First-principles data

We ran PBEsol on r²SCAN+rVV10 geometries on a free-standing (111) film of 4 cation layers cut from brookite (Pbca) TiO2 (indexed on a 9.2 × 5.4 × 5.1 Å cell, with 4 HF taken up on each face per 74 Å² cell) (remark: not checked against measurements) and found that its E_surf (mean of both faces, relative to the crystal and free HF at 0 K) is -0.37 J/m2 and its ΔE per adsorbed HF with respect to the clean film (negative when adsorption is favored) is -1.456 eV.